Calculated properties

When ordered Sn0.5Ge0.25Si0.25 [R3m] (biaxially strained by -3% in the (0001) plane) is calculated with GW (G₀W₀@r2SCAN) (remark: doubtful), the theoretical band gap is 0.5 eV.
When PbGe [Imm2] (at the lattice parameters of SnGe) is calculated with HSE06, the density of states within about 0.2 eV of the Fermi level is 0.070 states/eV per atom.
We ran r2SCAN on VAuS2 [R-3m] and found that its density of states within about 0.2 eV of the Fermi level is 0.486 states/eV per atom, its mean Fermi velocity is 3.425 10⁵ m/s, its shear modulus (Hill average) is 49.23 GPa, its Young's modulus (Hill average) is 127.8 GPa, its elastic constant C11 is 150.4 GPa and its elastic constant C12 is 33.12 GPa.
When YAuZnIn [F-43m] is calculated with r2SCAN, the density of states within about 0.2 eV of the Fermi level is 0.300 states/eV per atom, the mean Fermi velocity is 10.02 10⁵ m/s, the Drude plasma energy (mean over directions) is 6.177 eV and the resistivity times mean free path, ρλ (mean over directions) is 13.38 10⁻¹⁶ Ω m².
When HfAl2N2 [R-3m] is calculated with LDA, the theoretical band gap is 0.0 eV.
We ran r2SCAN on HfSiO4 [I-4m2] and found that its theoretical smallest direct gap is 4.429 eV.
When NiPtGeO6 [Cm] is calculated with mBEEF (remark: doubtful: it includes the strain energy of another functional's geometry), the energy of mixing from Ni2GeO6 and Pt2GeO6 in the C2/m structure is 7.808 meV/atom.
When Ni2HfSi2 [I4/mmm] (P = 5 GPa) is calculated with r2SCAN-L, the density of states within about 0.2 eV of the Fermi level is 0.522 states/eV per atom.
We ran PBEsol on Sn2CdSe2Te [P3m1] (biaxially strained by -3% in the (0001) plane) and found that its lowest optical phonon at the zone centre (negative if imaginary) is 61.95 cm⁻¹.
When Cs2MgSnCl6 [Fm-3m] is calculated with PET-MAD-S 1.6 (machine-learned potential) (remark: without LO-TO splitting), the top optical phonon is 269 cm-1.
We ran r2SCAN on ordered Mg0.25Cd0.25Zn0.5S [Amm2] and found that its volume is 22 Å³/atom.
We ran r2SCAN on Li3Ca2 [P-3m1] and found that its energy of formation is 0.1 eV/atom.
We ran HSE06 on BiYOS2 [Ima2] (remark: doubtful: it includes the strain energy of another functional's geometry) and found that its energy of formation is -1.7 eV/atom.
We ran DD-r2SCANH on InAl5As3P3 [P3m1] (-2% biaxial strain in the (0001) plane) and found that its theoretical smallest direct gap is 2.296 eV.
When W2B3 [Imm2] is calculated with PET-OMat-S (machine-learned potential), the shear modulus (Hill average) is 197.3 GPa, the Young's modulus (Hill average) is 491.4 GPa, the Poisson's ratio (Hill average) is 0.245, the longitudinal speed of sound in a polycrystal is 6.578 km/s, the transverse speed of sound in a polycrystal is 3.820 km/s and the elastic Debye temperature is 589.1 K.
We ran HSE06 on AuHf [P4/nmm] and found that its volume is 19 Å³/atom.
When SOI2 [P21/m] is calculated with rVV10, the volume is 30 Å³/atom.
We ran TPSS on Ca2P2O7 [C2/m] and found that its hole mass (harmonic mean over directions) is 2.607 m_e.
We ran HSE06 on chalcopyrite CuBSe2 (biaxially strained by -3% in the (100) plane) and found that its lowest optical phonon at the zone centre (negative if imaginary) is 66.35 cm⁻¹.
When TiGeSi [Fdd2] is calculated with PET-OMAD-S (machine-learned potential), the energy of formation is -0.6 eV/atom.
We ran PET-MAD-S 1.6 (machine-learned potential) on InZnZrHf [I4/mmm] (P = 15 GPa) and found that its lowest optical phonon at the zone centre (negative if imaginary) is 104.7 cm⁻¹.
We ran r2SCAN on ordered Sn0.25Si0.75 [Pmmn] (biaxially strained by -0.75% in the (010) plane) and found that its energy relative to the unstrained cell is 1.433 meV/atom and its mean in-plane stress, positive in tension is -1.319 GPa.
When SnHgSr [P6_3mc] (+1% uniaxial strain parallel to [0001]) is calculated with BEEF-vdW, the density of states within about 0.2 eV of the Fermi level is 0.206 states/eV per atom, the energy relative to the unstrained cell is 0.165 meV/atom and the uniaxial stress, positive in tension is 0.240 GPa.
When Ir [Cmcm] is calculated with r2SCAN, the density of states within about 0.4 eV of the Fermi level is 1.170 states/eV per atom and the highest zone-centre vibration of the computed cell is 197.5 cm⁻¹.